DFT results

formula, symmetry, case, theory, remark, stiffness of the softest long-wavelength acoustic wave (at 15% tensile strain) [GPa], stiffness of the softest long-wavelength acoustic wave (at 17.5% tensile strain) [GPa], stiffness of the softest long-wavelength acoustic wave (at 20% tensile strain) [GPa], stiffness of the softest long-wavelength acoustic wave (at 22.5% tensile strain) [GPa], stiffness of the softest long-wavelength acoustic wave (at 25% tensile strain) [GPa]
zirconium monocarbide, "Fm-3m, No. 225", "in tension along [110], other stresses relaxed", DFT-r2SCAN, past the first instability in r2SCAN, 35.9, 14.9, -3.9, -21.6, -37.0